| Crystal | System | Theory | Remark | (0/2+) level's depth below the conduction band minimum [eV] | (0/2+) level relative to the valence band maximum [eV] |
|---|---|---|---|---|---|
| self-trapped holes (a peroxide at charge +2) in amorphous InGaZnO4 of low density (5.24 g/cm³) | mean over sites at the top of the valence band | r²SCAN | a learned potential made the glass; not checked against measurements, and a related check on crystals missed | 1.65 | -0.27 |